{"compound": "β-silicon nitride", "system": "antimony atom occupying a nitrogen lattice site (Sb_N), charge -3, spin 1/2, on the N site with 3 Si at a mean 1.74 Å, about C1 symmetry, nucleus: N with 3 Si at 1.71 to 1.78 Å, 4.25 Å from the atom with the most spin", "method": "HSE", "remark": "this charge is never the stable one", "isotropic hyperfine parameter A_iso of ¹⁴N [MHz]": 14.5, "¹⁴N anisotropic hyperfine constant b (A∥ = a + 2b) [MHz]": 1.85, "¹⁴N NQCC [MHz]": -2.22, "asymmetry parameter η": 0.14, "Voronoi atomic spin population ρ [electrons]": 0.042, "atomic s spin population ρs (PAW sphere) [electrons]": 0.005}
{"compound": "gallium nitride", "system": "boron atom occupying a gallium lattice site paired with interstitial nitrogen (B_Ga–Nᵢ), charge +2, spin 1/2, about Cs symmetry, nucleus: N with 1 B at 1.47 Å and 3 Ga at 1.98 to 2.12 Å, 2.41 Å from the atom with the most spin", "method": "PBEsol on HSE06 geometries", "isotropic hyperfine parameter A_iso of ¹⁴N [MHz]": 6.35, "¹⁴N anisotropic hyperfine constant b (A∥ = a + 2b) [MHz]": 1.38, "¹⁴N NQCC [MHz]": -1.11, "Voronoi atomic spin population ρ [electrons]": 0.026}
{"compound": "Si2N2O", "space_group": "Cmc21", "system": "vacancy of Si next to interstitial H, charge -2, spin 1/2, about C1 symmetry, nucleus: N with 2 Si at 1.62 to 1.63 Å, 3.09 Å from the atom with the most spin", "method": "DD-PBE0 on HSE06 geometries", "isotropic hyperfine parameter A_iso of ¹⁴N [MHz]": 10.6, "¹⁴N anisotropic hyperfine constant b (A∥ = a + 2b) [MHz]": 1.76, "¹⁴N NQCC [MHz]": -1.13, "Voronoi atomic spin population ρ [electrons]": 0.034}